- Ni2Pt2MoTi [C2/m, no. 12]: PBE formation energy -0.44 eV/atom